rock-salt SrO with 2 Mg for Sr in 16 formula units, one quasi-random cell, stress-free, space group Cm, pseudocubic axes a ≤ b ≤ c
functional: PBEsol on r2SCAN+rVV10 geometries
remark: not checked against measurements
mean Born dynamical charge of magnesium in the a direction: 2.18 e
average Born effective charge of Mg along the b axis: 2.05 e
⟨Z*cc⟩ of Mg: 2.05 e
mean Born dynamical charge of strontium in the a direction: 2.45 e
average Born effective charge of Sr along the b axis: 2.44 e
⟨Z*cc⟩ of Sr: 2.44 e